compound	case	method	result
transition state in the aqueous cleavage of the Ti-O bond of Ti(OH)3-OTi(OH)3 (a cluster model of TiO2) by OH⁻	3 further explicit waters, etchant at 1 mol/L, hydrolysis; at this point: Ti-O breaks	ωB97M-V/SMD//B3LYP-D4	Wiberg bond index of the Ti–O bond to the leaving group 0.08; IAO atomic charge at the Ti centre 1.51 e; IAO charge q(O) of the leaving atom -0.84 e
the second transition state in the aqueous cleavage of the Ti-O bond of Ti(OH)3-OSi(OH)3 (a cluster model of a silicate of Ti) by HF2⁻	3 further explicit waters, etchant at 1 mol/L, a path on which the metal first binds the new group; at this point: Ti-F forms	ωB97M-V/SMD//B3LYP-D4	Wiberg bond index of the Ti–O bond to the leaving group 0.81; IAO atomic charge at the Ti centre 1.53 e; IAO charge q(O) of the leaving atom -0.93 e; Ti-F Wiberg bond order (forming bond) 0.09